Calculated properties

HSE06 on r2SCAN+rVV10 geometries predicts that tetragonal Hf0.5Zr0.5O2:Ge (P42/nmc, Ge at 6.25% of cations) (clamped to the polar phase's (111) plane at -1% biaxial strain, in its own lowest orientation, one quasi-random Hf15Zr15Ge2O64 cell) (remark: not checked against measurements; the tetragonal cell is distorted, and is tetragonal only on average) has a calculated energy gap (counting any defect levels) of 5.9 eV.

PBEsol ΔSCF on r2SCAN+rVV10 geometries predicts that a surface Co atom (bonded to 9 Co, and to F of the adsorbate; 0.1 Å above the adsorbate-free surface's top heavy atom; one of 4 alike) beside reacted XeF2 (split into Xe (with no bond to the surface) and 2 × F (on Co)) on pristine Co(0001) (coverage 1.19 per nm²) (remark: its lab check passed, but had no case like this; its calibration, in a metal, may not carry over; other products may be lower; about the mean of a spin-split line) has a Co 2p3/2 binding energy (referenced to the Fermi level, calibrated to one measured line) of 778.15 eV.

r2SCAN meta-GGA gives a Ga atom (bonded to 4 O; 3.07 Å from the defect) at an O vacancy holding one H (charge +1; as H on metal; the missing O was bonded to 1 In, 1 Ga and 2 Zn; nearest metals Ga at 2.0 Å, Zn at 2.2 Å, Zn at 2.4 Å, In at 3.0 Å and Ga at 3.1 Å) in amorphous InGaZnO4 (remark: not checked against measurements; a learned potential made the glass; without the cell's charged background, about 0.2 eV higher per unit of positive charge; with the core hole its sign may differ) a Ga 1s binding energy shift in the initial-state approximation, relative to the Ga mean in the pristine film of 0.20 eV and an initial-state contribution to the Ga 1s binding energy shift, referenced to the same atom with no defect present of 0.20 eV.

rev-vdW-DF2//r2SCAN+rVV10 predicts that the ligand transfer F* + Al(CH3)3 → CH3* + AlF(CH3)2, which hands CH3 to a top Hf atom (originally bonded to 5 F and 1 O) on amorphous-phase HfO2, θ(F) = 6.7 nm⁻² (1.19 nm² cell) (remark: r2SCAN+rVV10 missed its lab check on barriers; a higher saddle may lie on the way; a lower path may exist; one patch of a glass that a learned potential made; the surface is metastable, as it has a lower form) has a barrier height measured from the adsorbed state of 0.66 eV, a relative energy of the transition state, with the separated reactants as zero of -0.30 eV, a reverse barrier height referenced to the adsorbed products of 0.90 eV and an overall activation energy with desorption included, taken as the largest climb from any state to a later one of 1.37 eV.

r2SCAN-D4/SMD//B3LYP-D4 predicts that the hydrolysis of the Si–C bond in Si(OH)3-CH2SiH3 (a cluster model of SiC or SiCO) by water in aqueous solution (no further explicit waters, etchant at 1 mol/L, direct path with no adduct) (remark: this method missed its lab check; the change with temperature is unreliable) has a log10 of the per-bond transition state theory rate in s⁻¹ at 80 °C in pure H2O of -15.7 and a log10 of the per-bond transition state theory rate in s⁻¹ at 160 °C in pure H2O of -11.4.

DD-RSH-CAM gives Co on the Mg site in magnesium aluminate spinel (remark: this method missed its lab check on levels) a zero-phonon line (ZPL) for electron capture at q = +1 of 6.10 eV, a relaxation energy E_rel (electron capture, initial charge +1) of 1.39 eV, an avg. phonon energy (e⁻ capture at q = +1) of 92 meV, a lower bound on the Huang–Rhys factor S for electron capture in charge state +1 of 15.2, a classical NMP barrier (e⁻ capture, initial charge state +1) of 3.97 eV and a PL peak position for radiative electron capture by the +1 charge state of 4.71 eV.

r2SCAN+rVV10//rev-vdW-DF2 gives the reaction tmm* + O* → CH2C(CH)CH2* + OH* on Ru(10-11) (tmm: trimethylenemethane) (remark: the same calculation in rev-vdW-DF2 missed its lab check) a barrier height from the separately adsorbed reactants of 1.50 eV.

harmonic transition-state theory on RPBE//rev-vdW-DF2 predicts that the dissociation of adsorbed BN into adsorbed B and N on Si-terminated tetragonal MoSi2(112) (remark: the surface itself rearranges) has a log10(kf/s⁻¹) at 200 °C of -1.8, a log10(kf/s⁻¹) at 300 °C of 0.8 and a log10(kf/s⁻¹) at 400 °C of 2.6.

ωB97X-D3(BJ) gives gaseous TaClBr (name: bromochlorotantalum) (remark: a ground state's spin is unsure) a vibrational wavenumber in the harmonic approximation (mode 1 out of 4, lowest first) of 20 1/cm, a vibrational wavenumber in the harmonic approximation (mode 2 out of 4, lowest first) of 21 1/cm, a vibrational wavenumber in the harmonic approximation (mode 3 out of 4, lowest first) of 264 1/cm and a vibrational wavenumber in the harmonic approximation (mode 4 out of 4, lowest first) of 392 1/cm.

PBE0-D3(BJ) on r2SCAN+rVV10 geometries gives the reaction Si-CH3 + HF → Si-F + CH4 of one molecule with one Si-CH3 bond in porous organosilicate glass (SiCOH) with two methyl groups to three Si (modelled as Si27C18O45H54) (at one 1.84 Å bond picked for a low transition state, with the attacked Si bonded to O at 1.62, O at 1.62, O at 1.63 and C at 1.84 Å, and the leaving C to H at 1.09, H at 1.10, H at 1.10 and Si at 1.84 Å at angles of 110°, 111° and 111° to the bond) (remark: barely checked against measurements; the glass is a bond-switching model; probably about 0.2 eV too low, to judge by coupled cluster on molecules) a ΔE‡ (relative to the separated gas molecule and glass) of 1.47 eV and an Ea (from the molecule's lowest state next to the bond) of 1.86 eV.

HSE06 on r2SCAN geometries predicts that an In atom (neighbours O at 2.15, 2.15, 2.16, 2.20, 2.21 and 2.63 Å; nearest metal Ga at 3.13 Å; 4.08 Å from the defect) at an O vacancy holding one H (charge 0; as H on metal; the missing O was bonded to 2 In and 1 Ga; nearest metals Ga at 1.6 Å, In at 2.2 Å, In at 2.7 Å, Ga at 3.1 Å and Ga at 3.4 Å) in a-In-Ga-O (cation ratio In:Ga = 1:2) (remark: not checked against measurements; a learned potential made the glass; this method's Ga and In couplings were 30 to 70% too small in two measured radicals; the isotropic part lacks core polarization; this form is never the stable one in HSE06) has an a_iso(¹¹⁵In) of 122 MHz, a principal ¹¹⁵In hyperfine coupling constant of least magnitude of 118 MHz, a principal ¹¹⁵In hyperfine coupling constant of intermediate magnitude of 119 MHz and a principal hyperfine parameter Aii of ¹¹⁵In (largest in magnitude) of 128 MHz.

DFT (PBEsol) predicts that CaSnO3 (ilmenite type) (stress-free) (remark: not checked against measurements; the ilmenite-type cell's phonons weren't tested) has a ΔE vs. perovskite of 2.0 meV per formula unit.

PBE0-D3(BJ) gives the gas-phase reaction TiI4 + H2S → TiI3(SH) + HI (remark: not checked against measurements) a heat of reaction at 298 K (ΔH, negative if exothermic) of 45.4 kJ mol⁻¹ and a reaction entropy ΔSr (298 K, 1 bar) of 24 J/(mol K).

rev-vdW-DF2 gives the reaction MoH2Cp2* + H* → MoHCp2* + H2* on Mo(110) precovered with 11.4 H per nm² (1.75 nm² cell) (remark: the barrier may be far too high, as the path may not begin at the reactant's lowest pose) a Mo-H bond length in the transition state (breaking bond) of 2.28 Å, a r‡(H–H), forming bond of 0.78 Å, an imaginary frequency of the transition state (magnitude, rigid slab) of 499 1/cm, a q_Bader(ads) at the TS of -0.61 e and a zero-point vibrational energy correction to the forward reaction barrier of -0.01 eV.

optB88-vdW//rev-vdW-DF2 gives HI adsorbed on Si-terminated TaSi2(10-12) (remark: the same calculation in rev-vdW-DF2 missed its lab check on binding energies) a harmonic free energy of adsorption at 10 Pa and 200 °C of 0.66 eV, a harmonic free energy of adsorption at 10 Pa and 300 °C of 0.88 eV and a harmonic free energy of adsorption at 10 Pa and 400 °C of 1.09 eV.

ωB97M-V//ωB97X-D3(BJ) gives the gas-phase dissociation Ga(C5Me5)Me2⁺ (rearranged) → Ga(C5Me5)Me + CH3⁺ (remark: not checked against measurements) a reaction energy for dissociation at 0 K of 6.00 eV.

r2SCAN meta-GGA gives Sb on the Zr site in polar orthorhombic zirconium dioxide a closest antimony–oxygen distance, charge state +1 of 1.96 Å, an off-center distance of the Sb dopant, charge state +1 of 0.14 Å, a closest antimony–oxygen distance, charge state -1 of 2.08 Å and an off-center distance of the Sb dopant, charge state -1 of 0.16 Å.

RPBE//rev-vdW-DF2 gives AlH3(N(CH3)3) adsorbed on Al/Sc-terminated Al3Sc(111) precovered with 16.4 Al per nm² (1.16 nm² cell) (remark: the same calculation in rev-vdW-DF2 missed its lab check on clean surfaces; the surface itself rearranges) a surface binding energy of the adsorbate, Eb (negative if bound) of -0.49 eV.

rev-vdW-DF2//r2SCAN+rVV10 gives Ti(OiPr)4 adsorbed on β-Si3N4(0001) with 6.0 F and 6.0 NH per nm² (coverage 0.67 per nm², intact) (remark: not checked against measurements) an adsorption energy, negative when adsorption is favourable of -0.89 eV.

RPBE predicts that Cu at the coincidence interface of Rh(111) with Ta-terminated WC-type TaN(0001) (one solute atom per 1.00 nm², matched at 16:13 surface cells, rotated by 13.9°, TaN strained by 1.5% and 1.5%) (remark: the same calculation in r2SCAN missed its lab check; an idealized interface, with no sites tried inside the TaN; the conductor would break within itself first) has a Δ(2γ_int) per solute atom in the Rice-Wang model, solute on the Rh fracture surface (negative = embrittling) of -0.23 eV.

r2SCAN + harmonic transition-state theory predicts that an undercoordinated Si atom with one dangling bond and one bond each to Ge, O and Si in the vicinity of the interface of SiO2 with strained Si0.5Ge0.5(001) lattice-matched to Si (0.7 Å into the Si0.5Ge0.5 from interface 2, total charge +1, reaction: among the atoms of Si-H + H in a bond of the channel, a step that breaks Si-H and Si-H and forms Si-Si and H-H) (remark: one path at one site in one model; a more direct path may be much lower; only H's modes are counted; no tunnelling; the same calculation in HSE06 missed its lab check) has a hydrogen/deuterium rate ratio of the forward reaction at 125 °C of 3.5, a hydrogen/deuterium rate ratio of the forward reaction at 400 °C of 2.2, a ratio of reverse rate constants for H and D, kr(H)/kr(D), at 125 °C of 4.6 and a ratio of reverse rate constants for H and D, kr(H)/kr(D), at 400 °C of 2.9.

r2SCAN meta-GGA gives one impact of a neutral 25 eV Ar atom on bare Si(100)-p(2×2) surface with asymmetric dimers (incident along the normal, aimed at a point 0.1 Å from the middle of the widest gap between the top atoms, on a line that passes 2.00 Å from Si 1.4 Å below the top and 0.10 Å from Si 2.7 Å below the top, slab at 0 K, at the moment of the greatest force on the projectile) (remark: not checked against measurements; one trajectory, not a mean) a potential energy change ΔE_pot from the resting slab and far-off projectile of 13.47 eV.

harmonic transition-state theory on RPBE//rev-vdW-DF2 predicts that RhCl(PF3)2* dissociation into RhCl(PF3)* and PF3* on Cl-precovered Rh(111) (6.4 Cl/nm²) (1.57 nm² cell) (remark: the saddle has no imaginary mode on a rigid slab; the saddle is mainly another motion than the bond's breaking; may be too fast, as any rise to the separated fragments isn't counted; the reactant is unbound in this method, so this means little) has a log10(kf/s⁻¹) at 200 °C of -0.4, a log10(kf/s⁻¹) at 300 °C of 2.0 and a log10(kf/s⁻¹) at 400 °C of 3.7.

ωB97M-V//ωB97X-D3(BJ) gives Mo(C2H4)(CO)⁻ formation through loss of neutral CO in DEA to gaseous Mo(C2H4)(CO)2 (remark: not checked against measurements; a ground state's spin is unsure) a 0 K thermochemical limit for the reaction of 1.23 eV.